We ran PBEsol on BaEuAg2Cu2Ge4 (C222) and found that its longest distance from Ge to its first shell of neighbours is 2.579 Å.
When Sn2Ge3Se2Te3 (Imm2) (+1.5% uniaxial strain along [001]) is calculated with r2SCAN, the longest distance from Ge to its first shell of neighbours is 3.630 Å and the mean transverse strain is -0.277 %.
When RuNi3Ge2Si2 (Amm2) (-2% uniaxial strain along [010]) is calculated with r2SCAN, the longest distance from Ge to its first shell of neighbours is 2.774 Å and the mean transverse strain is 0.948 %.
When Cs3AuGe4 (Pmmn) is calculated with r2SCAN, the longest distance from Ge to its first shell of neighbours is 2.736 Å.
We ran r2SCAN on Ge5Si4C (Imm2) (-3% biaxial strain in the (001) plane) and found that its longest distance from Ge to its first shell of neighbours is 2.379 Å and its strain normal to the (001) plane is 2.161 %.
We ran r2SCAN on Ti2NbSiGe5 (C2) (at 2 GPa) and found that its longest distance from Ge to its first shell of neighbours is 2.887 Å and its change in volume is -1.384 %.
We ran r2SCAN on InGe2Te3 (Immm) (-1.5% biaxial strain in the (001) plane) and found that its longest distance from Ge to its first shell of neighbours is 3.066 Å and its strain normal to the (001) plane is 1.536 %.
We ran r2SCAN on LaPtAlGe (Cmcm) (+1% uniaxial strain along [010]) and found that its longest distance from Ge to its first shell of neighbours is 2.572 Å and its mean transverse strain is -0.387 %.
We ran r2SCAN on Co4Al2Si3Ge (Cm) (at 10 GPa) and found that its longest distance from Ge to its first shell of neighbours is 2.762 Å and its change in volume is -4.679 %.
We ran r2SCAN on Ba3Ga2Ge2 (Immm) and found that its longest distance from Ge to its first shell of neighbours is 2.589 Å.
When Pd2Pt4Ge3 (Amm2) (-1% uniaxial strain along [010]) is calculated with r2SCAN, the longest distance from Ge to its first shell of neighbours is 2.826 Å and the mean transverse strain is 0.427 %.
We ran r2SCAN+rVV10 on SnGeSeTe (Pm) (-1.5% biaxial strain in the (001) plane) and found that its longest distance from Ge to its first shell of neighbours is 2.746 Å and its strain normal to the (001) plane is 0.612 %.
We ran r2SCAN on NiGe (C2/m) (+1% biaxial strain in the (001) plane) and found that its longest distance from Ge to its first shell of neighbours is 2.515 Å and its strain normal to the (001) plane is -0.795 %.
We ran r2SCAN on HfNbCoGe2 (C2/m) (+2% biaxial strain in the (001) plane) and found that its longest distance from Ge to its first shell of neighbours is 2.929 Å and its strain normal to the (001) plane is -1.744 %.
We ran PBEsol on Co2Ge (Pnma) (+1.6% uniaxial strain along [010]) and found that its longest distance from Ge to its first shell of neighbours is 2.619 Å and its mean transverse strain is -0.486 %.
When VTiTaGe3 (Imm2) (at 15 GPa) is calculated with r2SCAN, the longest distance from Ge to its first shell of neighbours is 2.558 Å and the change in volume is -8.660 %.
We ran r2SCAN on CoNi7Si2Ge2 (Pm) (at 15 GPa) and found that its longest distance from Ge to its first shell of neighbours is 2.623 Å and its change in volume is -6.357 %.
When NiIrGe2 (P21/c) (-1.5% biaxial strain in the (001) plane) is calculated with r2SCAN, the longest distance from Ge to its first shell of neighbours is 2.961 Å and the strain normal to the (001) plane is 1.315 %.
When Ge2Si3C7 (Amm2) (at 1 GPa) is calculated with r2SCAN+rVV10 (remark: doubtful: the result may have an error that comes from the set-up or the analysis), the longest distance from Ge to its first shell of neighbours is 1.855 Å.
We ran r2SCAN on Sc2Al3SiGe (P-1) and found that its longest distance from Ge to its first shell of neighbours is 2.922 Å.
When Ag2GeS3 (Cmc2_1) (+0.8% biaxial strain in the (100) plane) is calculated with HSE06, the longest distance from Ge to its first shell of neighbours is 2.352 Å and the strain normal to the (100) plane is -0.937 %.
We ran HSE06 on GeSi5 (C222) and found that its longest distance from Ge to its first shell of neighbours is 2.393 Å.
When SrNiGe2 (Cmcm) is calculated with r2SCAN, the longest distance from Ge to its first shell of neighbours is 2.567 Å.
We ran PBEsol on Ge2N2O (Cmc2_1) (-2% uniaxial strain along [010]) and found that its longest distance from Ge to its first shell of neighbours is 1.832 Å and its mean transverse strain is 0.253 %.
When SnIn2GeP4 (Fmm2) (+1.5% biaxial strain in the (001) plane) is calculated with r2SCAN, the longest distance from Ge to its first shell of neighbours is 2.372 Å and the strain normal to the (001) plane is -2.269 %.
We ran HSE06+D3 on SnGeSSe3 (P2_1/m) (+3% biaxial strain in the (100) plane) and found that its longest distance from Ge to its first shell of neighbours is 2.596 Å and its strain normal to the (100) plane is -2.445 %.
When La3Ru2Ge3 (C2/m) (+2% biaxial strain in the (010) plane) is calculated with r2SCAN, the longest distance from Ge to its first shell of neighbours is 3.822 Å and the strain normal to the (010) plane is -0.643 %.
When Pd8AuGe2 (C2/m) (-3% biaxial strain in the (001) plane) is calculated with r2SCAN, the longest distance from Ge to its first shell of neighbours is 2.747 Å and the strain normal to the (001) plane is 4.274 %.
We ran r2SCAN on Sn4SiCGe4 (P1) (+0.5% biaxial strain in the (001) plane) and found that its longest distance from Ge to its first shell of neighbours is 2.670 Å and its strain normal to the (001) plane is -0.283 %.
When Hf3GeO (Cmcm) (+2.4% uniaxial strain along [100]) is calculated with r2SCAN, the longest distance from Ge to its first shell of neighbours is 2.805 Å and the mean transverse strain is -0.776 %.
We ran r2SCAN on SrAuGe2 (Cmcm) (+2% biaxial strain in the (001) plane) and found that its longest distance from Ge to its first shell of neighbours is 2.720 Å and its strain normal to the (001) plane is -2.776 %.
When Zr3Ge4 (Cmcm) (-1% biaxial strain in the (100) plane) is calculated with r2SCAN, the longest distance from Ge to its first shell of neighbours is 2.986 Å and the strain normal to the (100) plane is 0.828 %.